Calculated properties

Au₃Ag₂In₂ (P1̄) by DFT (r2SCAN) -> formation energy from the elements -0.1 eV atom⁻¹
InAl2GaAs2Sb2 (Cm) by PET-OMat-S (machine-learned potential) -> formation energy from the elements -0.2 eV atom⁻¹
Sc₈C₂N₂SeS₃ (C2/m) by PET-OMAD-S (machine-learned potential) -> formation energy from the elements -1.7 eV atom⁻¹
BaSrLaO₃ (C2/c) by MACE-MPA-0 (machine-learned potential) -> formation energy from the elements -2.8 eV atom⁻¹
HfZrCoSi2 (I-4m2) by hybrid DFT (HSE06) (remark: doubtful: it includes the strain energy of another functional's geometry) -> formation energy from the elements -0.5 eV atom⁻¹
CaSn₂S₃ (I4/mmm) by PET-OMAD-S (machine-learned potential) -> formation energy from the elements -1.0 eV atom⁻¹
Zr3CoNi2Al3 (P-62m) by DFT (r2SCAN) -> formation energy from the elements -0.6 eV atom⁻¹
Ba₄Pd₈As₄BiSb₃ (Amm2) by DFT (PBEsol) (remark: doubtful: it relaxed to a cell whose proportions differ from the given one's by over 8%) -> formation energy from the elements -0.8 eV atom⁻¹